When InAlPAs in Pmm2, orthorhombic is calculated with HSE06, the calculated smallest direct gap is 1.869 eV.
When C20H10N4O2 in P-1 (at 4 GPa) is calculated with rVV10, the mean electron mass is 1.27 electron masses.